First-principles data

Formula & Space group & Functional & Result \\
\hline
Cs2MnBr5 & P4/mmm & r2SCAN+U+rVV10 & mean atoms-in-molecules (AIM) basin volume for Cs 38.0 Å³; mean atoms-in-molecules (AIM) basin volume for Mn 10.7 Å³; mean atoms-in-molecules (AIM) basin volume for Br 37.1 Å³ \\
Ca2MnCu3Ge4 & P-4m2 & DFT-r2SCAN & mean atoms-in-molecules (AIM) basin volume for Ca 13.6 Å³; mean atoms-in-molecules (AIM) basin volume for Mn 14.2 Å³; mean atoms-in-molecules (AIM) basin volume for Cu 16.0 Å³; mean atoms-in-molecules (AIM) basin volume for Ge 21.7 Å³ \\
TmMnO3 & P63cm & r2SCAN+U & mean atoms-in-molecules (AIM) basin volume for Tm 11.8 Å³; mean atoms-in-molecules (AIM) basin volume for Mn 9.1 Å³; mean atoms-in-molecules (AIM) basin volume for O 13.0 Å³ \\
Sc2Mg3Cu2 & Cmmm & DFT-r2SCAN & mean atoms-in-molecules (AIM) basin volume for Sc 13.1 Å³; mean atoms-in-molecules (AIM) basin volume for Mg 20.6 Å³; mean atoms-in-molecules (AIM) basin volume for Cu 24.9 Å³ \\